Bi2IBr (space group C2/m) by r2SCAN+D4 => conduction-band effective mass 0.26 m0
In2HfS5 (space group P-3m1) by DFT-HSE06 => computed minimum vertical gap between the valence and conduction bands 1.52 eV
NaCaAg2Te4 (space group I4mm) by r2SCAN+rVV10 => density 6.11 g cm⁻³, formation energy with respect to competing phases 30 meV per atom, crystal binding energy relative to isolated atoms 3.18 eV per atom, N(EF) 0.19 per eV per atom
Cs2Pt (space group P-3m1) by HSE06+D3 => atomic volume 40.3 Å^3/atom
SiPCl (space group Pmn21) by DFT-HSE06 => computed minimum vertical gap between the valence and conduction bands 3.25 eV
LiCaGa (space group Pnma) by DFT-PBEsol => E_f -0.29 eV per atom
ordered Ta0.5Nb0.5Se3 (space group P21/m) by r2SCAN+rVV10 => atomic volume 21.8 Å^3/atom
BiHgO2Br (space group P21/m) by r2SCAN+D4 => conduction-band effective mass 0.83 m0